{"compound": "ordered InP0.5Sb0.25As0.25", "space_group": "Pmm2, No. 25", "system": "2 + 2 superlattice", "method": "PET-MAD-S 1.6 (machine-learned potential)", "formation energy [eV atom⁻¹]": -0.31}
{"compound": "Cu2ScGaO4", "space_group": "P-6m2, No. 187", "system": "2 + 2 superlattice", "method": "DFT (PBEsol)", "formation energy [eV atom⁻¹]": -1.88}